Relaxed structures from a DFT study of these cases:
- a Ga dangling bond (backed by two As and one O) with added S near the interface of Al2O3 on cation-terminated In0.5Ga0.5As(001)
- a Ga dangling bond (backed by two As and one O) near the interface of Al2O3 on cation-terminated In0.5Ga0.5As(001)

They can include metastable forms and reference structures, such as a clean host or a free molecule. Learned potentials proposed many of the starting structures, and made any amorphous part.

A periodic cell (Al58As48Ga28HIn28O98S, charge -1), relaxed in HSE06:
262
Lattice="11.849 0 0 0 11.7451 0 0.4268 0.5867 31.418" pbc="T T T"
In 6.51 5.622 0.032
In 0.472 0.121 0.053
Ga 9.093 3.138 0.09
O 7.849 10.582 0.113
Ga 2.653 3.307 0.234
In 11.431 6.597 0.275
In 6.138 0.059 0.457
Ga 2.908 9.181 0.839
Ga 8.956 9.267 0.82
As 4.389 4.724 1.525
As 7.649 1.809 1.659
As 10.261 4.706 1.663
As 7.526 7.458 1.748
As 1.674 1.667 1.825
As 1.547 7.476 1.822
As 10.542 10.77 1.863
As 4.433 10.624 2.008
In 0.045 3.21 3.128
In 5.928 3.257 3.086
Ga 9.023 0.356 3.219
Ga 3.105 6.081 3.184
Ga 8.886 6.071 3.245
In 5.999 8.953 3.289
In 0.073 9.115 3.307
Ga 3.006 0.34 3.392
As 1.686 4.63 4.628
As 7.635 10.532 4.622
As 4.465 1.788 4.716
As 10.313 1.825 4.716
As 7.519 4.623 4.692
As 4.34 7.578 4.734
As 10.302 7.567 4.671
As 1.677 10.538 4.786
In 6.034 0.232 6.132
In 0.092 6.115 6.114
Ga 8.957 9.064 6.134
In 11.887 0.295 6.17
Ga 3.036 3.207 6.158
Ga 8.918 3.216 6.185
In 5.974 6.12 6.179
Ga 3.019 9.064 6.227
As 1.666 1.742 7.626
As 7.583 1.716 7.64
As 4.386 4.653 7.646
As 10.32 4.68 7.609
As 1.639 7.579 7.641
As 7.578 7.617 7.615
As 4.42 10.54 7.626
As 10.308 10.529 7.616
Ga 8.951 0.245 9.102
Ga 3.032 0.256 9.085
In 5.985 3.184 9.116
In 11.896 3.197 9.093
Ga 3.015 6.112 9.1
Ga 8.96 6.15 9.08
In 5.98 9.062 9.114
In 11.881 9.051 9.101
As 7.594 4.686 10.547
As 1.643 10.527 10.53
As 4.396 1.704 10.568
As 10.325 1.71 10.561
As 1.627 4.673 10.56
As 4.393 7.56 10.557
As 10.314 7.576 10.593
As 7.579 10.527 10.566
In 11.913 0.232 12.044
Ga 2.99 3.177 11.989
Ga 8.969 3.218 12.01
Ga 2.985 9.021 11.979
Ga 8.915 9.039 12.04
In 6.022 0.268 12.061
In 6.008 6.13 12.066
In 11.92 6.124 12.099
As 4.357 4.634 13.438
As 4.372 10.472 13.387
As 1.652 1.726 13.481
As 7.605 1.799 13.488
As 10.343 4.618 13.543
As 10.272 10.517 13.473
As 1.639 7.64 13.552
As 7.577 7.597 13.567
Ga 3.033 11.925 14.84
Ga 8.978 0.309 14.93
Ga 3.047 6.107 14.932
In 5.891 3.172 14.954
Ga 8.969 6.084 15.019
In 11.777 9.048 15.023
In 5.912 9.103 14.977
In 11.923 3.133 15.057
As 4.522 1.431 16.344
As 1.613 10.568 16.317
As 7.436 10.766 16.321
As 7.577 4.523 16.412
As 1.774 4.603 16.414
As 4.463 7.471 16.438
As 10.414 1.56 16.545
As 10.352 7.481 16.561
Ga 8.759 9.11 17.486
Ga 3.109 2.875 17.642
Ga 2.802 8.821 17.611
In 6.491 6.412 17.81
Ga 8.926 2.958 17.938
In 0.504 0.428 18.084
In 11.967 5.745 18.092
O 1.371 7.708 18.208
In 6.162 0.426 18.324
O 7.379 8.174 18.393
O 1.66 2.12 18.612
O 7.943 1.616 18.925
O 4.365 3.342 18.956
S 9.814 4.712 19.041
O 3.134 9.895 19.017
O 8.793 10.152 19.125
O 3.556 6.09 19.524
O 4.396 0.718 19.601
O 5.886 10.362 19.729
O 0.972 4.7 19.832
Al 4.675 4.838 19.794
O 6.192 5.79 19.804
Al 0.95 8.319 19.754
Al 7.283 9.31 19.767
O 11.333 9.248 19.887
O 11.705 11.702 19.986
Al 1.258 2.994 20.092
Al 10.196 10.661 20.148
Al 4.134 10.771 20.107
Al 4.443 2.247 20.587
O 11.882 7.065 20.705
Al 8.094 1.512 20.75
O 11.569 2.509 20.79
O 6.344 2.21 20.9
O 2.295 8.309 20.92
Al 3.237 6.86 20.994
O 9.645 0.534 21.103
O 2.692 2.928 21.128
O 7.252 8.223 21.207
Al 0.604 5.551 21.297
Al 6.291 6.705 21.349
O 4.844 4.037 21.386
O 8.629 3.113 21.52
Al 10.93 8.429 21.493
O 9.547 9.682 21.539
Al 11.482 0.864 21.623
Al 10.379 3.343 21.849
O 3.259 10.637 21.78
Al 6.792 3.701 21.904
O 7.428 11.951 21.922
O 2.275 5.712 22.032
O 4.667 6.982 22.006
O 4.385 1.203 22.18
O 11.068 4.949 22.245
O 1.306 0.932 22.383
Al 3.171 4.1 22.443
O 7.017 5.45 22.37
Al 2.198 9.287 22.408
O 9.856 7.442 22.533
O 0.368 9.121 22.544
Al 6.065 1.105 22.597
Al 8.447 8.61 22.564
Al 9.044 11.472 22.789
Al 2.939 12.123 22.8
O 10.917 11.487 23.055
O 11.069 2.365 23.203
O 6.594 2.712 23.353
Al 10.344 6.047 23.476
O 1.664 3.783 23.594
O 2.918 8.13 23.597
O 4.231 4.784 23.7
O 8.542 9.999 23.743
Al 1.094 2.094 23.756
Al 3.84 6.585 23.77
Al 11.884 10.294 23.845
O 8.902 1.169 23.939
O 7.586 7.714 23.888
Al 7.371 5.993 24.039
O 1.858 10.372 24.062
O 2.854 1.327 24.339
O 9.025 5.207 24.254
O 6.236 0.48 24.377
O 11.8 6.401 24.436
Al 7.406 1.787 24.581
Al 1.228 5.133 24.715
O 5.26 6.817 24.79
Al 10.368 1.702 24.854
Al 2.447 8.999 25.061
Al 8.188 8.963 25.148
O 12.14 1.485 25.206
O 2.672 5.957 25.249
O 11.069 9.592 25.24
Al 5.086 4.758 25.255
O 6.858 4.832 25.259
O 6.373 9.575 25.446
O 9.503 7.605 25.573
Al 8.587 4.158 25.714
Al 11.439 7.807 25.699
O 10.28 3.374 25.771
Al 3.735 1.528 25.864
Al 5.417 8.179 25.917
Al 6.115 11.269 25.858
O 4.653 3.103 25.968
O 7.876 2.538 26.052
O 1.289 8.342 26.189
O 3.755 8.805 26.205
O 9.797 0.527 26.274
O 1.062 4.342 26.301
O 4.623 11.881 26.542
O 8.631 9.728 26.725
Al 10.322 10.536 26.694
Al 0.775 1.087 26.818
O 4.562 5.408 26.936
Al 2.65 5.143 27.006
O 11.179 6.605 27.049
O 2.428 1.531 27.105
Al 11.453 3.692 27.077
Al 9.417 6.676 27.061
O 6.61 7.501 27.102
O 12.133 11.215 27.055
O 6.983 12.083 27.22
O 8.776 5.061 27.259
Al 8.503 1.303 27.354
Al 2.633 8.138 27.573
Al 4.878 3.711 27.728
O 11.589 2.099 27.863
O 1.958 6.493 27.974
Al 5.631 6.363 28.138
Al 7.678 8.852 28.054
O 3.122 3.849 28.203
O 10.871 9.477 28.209
Al 5.443 12.183 28.347
Al 12.151 6.232 28.437
O 4.202 7.616 28.387
O 4.933 2.151 28.479
O 8.834 2.691 28.524
O 6.304 4.643 28.467
O 8.904 7.477 28.481
O 6.134 9.724 28.503
Al 0.4 10.453 28.605
Al 3.101 1.998 28.741
Al 8.042 4.238 28.715
O 11.779 4.523 28.675
O 1.995 9.569 28.669
O 9.25 12.079 28.825
O 3.744 11.941 29.131
Al 10.581 1.434 29.209
Al 5.222 8.585 29.439
Al 10.041 8.494 29.455
O 8.504 9.526 29.522
O 11.487 7.206 29.679
Al 3.059 10.511 29.743
O 11.771 11.8 29.711
O 6.175 7.113 29.773
Al 8.068 11.173 29.761
O 6.531 12.079 29.831
O 1.741 2.154 29.908
Al 0.649 3.551 30.004
O 8.322 4.752 30.442
O 10.898 2.699 30.553
O 4.192 9.404 30.576
H 4.136 3.259 30.688
O 1.489 4.655 31.069
O 10.463 8.788 31.192
O 2.16 10.808 31.224

A periodic cell (Al58As48Ga28HIn28O98S, net moment 1 μB), relaxed in HSE06:
262
Lattice="11.849 0 0 0 11.7451 0 0.4268 0.5867 31.418" pbc="T T T"
In 6.525 5.622 0.039
In 0.489 0.106 0.073
Ga 9.102 3.131 0.098
O 7.876 10.583 0.128
Ga 2.671 3.302 0.239
In 11.443 6.594 0.284
In 6.154 0.052 0.466
Ga 2.923 9.17 0.849
Ga 8.977 9.264 0.837
As 4.404 4.723 1.521
As 7.66 1.806 1.663
As 10.273 4.702 1.664
As 7.54 7.459 1.749
As 1.691 1.666 1.829
As 1.558 7.471 1.829
As 10.56 10.768 1.874
As 4.444 10.621 2.009
In 0.06 3.21 3.124
In 5.942 3.259 3.084
Ga 9.038 0.36 3.218
Ga 3.121 6.078 3.181
Ga 8.9 6.072 3.242
In 6.013 8.954 3.286
In 0.092 9.113 3.312
Ga 3.023 0.342 3.392
As 1.703 4.63 4.622
As 7.649 10.535 4.614
As 4.479 1.793 4.713
As 10.329 1.828 4.71
As 7.533 4.629 4.687
As 4.352 7.582 4.726
As 10.313 7.571 4.668
As 1.693 10.544 4.784
In 6.051 0.237 6.118
In 0.11 6.119 6.095
Ga 8.97 9.073 6.124
In 11.904 0.303 6.161
Ga 3.052 3.213 6.15
Ga 8.94 3.227 6.169
In 5.989 6.129 6.166
Ga 3.035 9.071 6.216
As 7.596 1.733 7.616
As 1.678 1.753 7.619
As 4.398 4.666 7.635
As 10.351 4.681 7.596
As 1.651 7.587 7.625
As 7.59 7.626 7.604
As 10.322 10.54 7.605
As 4.433 10.552 7.614
Ga 8.983 6.153 9.04
Ga 3.046 0.268 9.066
Ga 8.972 0.279 9.066
In 6.003 3.198 9.092
In 11.928 3.213 9.094
Ga 3.025 6.127 9.078
In 5.988 9.071 9.093
In 11.893 9.055 9.079
As 4.402 1.736 10.549
As 7.624 4.695 10.516
As 4.396 7.568 10.542
As 1.653 10.535 10.506
As 7.588 10.567 10.514
As 10.338 1.736 10.554
As 1.665 4.693 10.571
As 10.332 7.563 10.565
Ga 2.981 9.028 11.95
Ga 8.93 9.069 11.938
In 6.034 0.303 12.006
In 11.941 0.256 12.009
Ga 3.037 3.212 12.006
Ga 8.998 3.26 11.998
In 6.033 6.135 12.008
In 11.927 6.116 12.094
As 4.376 10.509 13.325
As 10.282 10.503 13.39
As 1.639 1.787 13.462
As 7.631 1.81 13.459
As 4.471 4.643 13.488
As 1.641 7.644 13.546
As 7.561 7.678 13.467
As 10.347 4.639 13.585
Ga 3.06 11.993 14.745
Ga 8.974 12.011 14.838
Ga 3.055 6.096 14.901
Ga 9.019 6.29 14.905
In 5.915 9.153 14.903
In 5.981 3.116 15.017
In 11.72 9.027 14.985
In 11.861 3.08 15.127
As 1.565 10.653 16.175
As 7.42 10.77 16.287
As 4.522 1.409 16.354
As 1.851 4.528 16.371
As 7.551 4.899 16.378
As 4.365 7.628 16.389
As 10.62 1.13 16.457
As 10.329 7.536 16.61
Ga 2.725 9.016 17.527
Ga 8.734 9.169 17.506
Ga 3.135 2.856 17.664
Ga 9.027 2.182 17.831
In 6.246 6.613 17.824
In 0.326 5.873 17.998
S 8.995 4.406 18.053
O 1.448 7.834 18.212
In 6.063 12.041 18.294
O 7.357 8.219 18.418
In 1.198 11.752 18.495
O 1.728 2.039 18.676
O 7.897 1.303 18.976
O 4.398 3.328 18.964
O 2.822 10.245 19.004
O 8.758 10.166 19.179
O 3.498 6.041 19.532
O 4.374 0.715 19.635
O 5.735 10.245 19.714
O 0.812 4.641 19.804
Al 4.669 4.83 19.803
O 6.142 5.85 19.788
Al 0.96 8.329 19.778
Al 7.243 9.319 19.801
O 11.323 9.232 19.876
Al 1.225 2.962 20.102
O 11.775 11.658 20.101
Al 10.203 10.657 20.171
Al 4.061 10.797 20.167
Al 4.455 2.253 20.605
O 11.932 7.079 20.742
Al 8.078 1.443 20.788
O 11.522 2.489 20.803
O 6.357 2.184 20.904
O 2.364 8.354 20.885
Al 3.217 6.84 21.003
O 9.659 0.508 21.125
O 2.681 2.948 21.123
O 7.24 8.23 21.233
Al 0.572 5.52 21.282
O 4.86 4.02 21.387
Al 6.278 6.707 21.365
O 8.653 3.094 21.461
Al 10.938 8.425 21.509
O 9.569 9.675 21.569
Al 11.491 0.85 21.689
O 3.25 10.642 21.814
Al 10.372 3.291 21.929
Al 6.797 3.679 21.898
O 7.42 11.9 21.943
O 2.241 5.687 22.006
O 4.648 6.958 22.011
O 4.384 1.199 22.2
O 11.017 4.932 22.212
O 1.324 0.947 22.415
O 7.022 5.434 22.352
Al 2.205 9.275 22.428
Al 3.149 4.096 22.454
O 9.862 7.423 22.526
O 0.386 9.123 22.542
Al 6.065 1.08 22.626
Al 8.455 8.593 22.58
Al 9.057 11.435 22.82
Al 2.944 12.123 22.851
O 10.928 11.472 23.099
O 11.083 2.332 23.242
O 6.625 2.688 23.348
Al 10.335 6.031 23.484
O 1.655 3.779 23.606
O 2.912 8.11 23.601
O 4.224 4.77 23.703
Al 1.116 2.085 23.81
Al 3.841 6.571 23.799
O 8.549 9.971 23.765
O 8.911 1.153 23.941
O 7.595 7.684 23.89
Al 11.896 10.273 23.873
Al 7.369 5.965 24.039
O 1.871 10.358 24.077
O 9.022 5.169 24.244
O 6.239 0.464 24.392
O 2.861 1.326 24.375
O 11.797 6.376 24.434
Al 7.416 1.766 24.597
Al 1.229 5.124 24.739
O 5.272 6.802 24.793
Al 10.371 1.669 24.896
Al 2.452 8.977 25.077
O 12.149 1.466 25.24
Al 8.189 8.93 25.166
Al 5.087 4.733 25.264
O 6.858 4.804 25.254
O 2.675 5.949 25.255
O 11.073 9.564 25.253
O 6.379 9.552 25.447
O 9.507 7.572 25.575
Al 8.592 4.138 25.726
Al 11.441 7.783 25.714
O 10.29 3.356 25.784
Al 3.749 1.511 25.904
Al 5.424 8.16 25.933
Al 6.124 11.243 25.876
O 4.663 3.083 25.977
O 7.888 2.519 26.06
O 1.291 8.318 26.195
O 3.76 8.781 26.212
O 9.795 0.501 26.284
O 1.074 4.322 26.315
O 4.629 11.851 26.553
O 8.637 9.701 26.735
Al 10.325 10.512 26.714
Al 0.786 1.063 26.851
O 4.566 5.391 26.938
Al 2.66 5.124 27.028
O 2.438 1.511 27.132
Al 11.461 3.672 27.095
O 11.184 6.58 27.058
Al 9.42 6.657 27.076
O 6.621 7.479 27.105
O 12.137 11.191 27.068
O 6.993 12.064 27.226
O 8.773 5.045 27.265
Al 8.508 1.288 27.377
Al 2.639 8.119 27.589
Al 4.889 3.693 27.742
O 11.59 2.079 27.877
O 1.962 6.475 27.984
Al 5.64 6.347 28.148
Al 7.679 8.835 28.069
O 3.136 3.831 28.217
O 10.873 9.458 28.22
O 4.211 7.594 28.392
Al 5.456 12.153 28.365
O 4.945 2.126 28.478
O 8.821 2.676 28.535
O 6.306 4.63 28.477
Al 12.155 6.215 28.453
O 8.909 7.462 28.492
O 6.126 9.707 28.489
Al 0.407 10.429 28.621
Al 8.043 4.226 28.729
O 11.788 4.505 28.686
O 2.004 9.549 28.677
Al 3.116 1.98 28.768
O 9.269 12.064 28.835
O 3.757 11.924 29.149
Al 10.605 1.406 29.235
Al 5.227 8.572 29.444
Al 10.044 8.478 29.471
O 8.501 9.511 29.533
O 11.488 7.192 29.688
O 11.789 11.778 29.724
O 6.192 7.108 29.772
Al 3.066 10.493 29.755
Al 8.091 11.163 29.781
O 6.548 12.056 29.84
O 1.745 2.137 29.918
Al 0.658 3.536 30.023
O 8.332 4.747 30.448
O 10.907 2.684 30.564
O 4.2 9.387 30.583
H 4.143 3.239 30.687
O 1.505 4.647 31.071
O 10.478 8.787 31.198
O 2.168 10.79 31.234
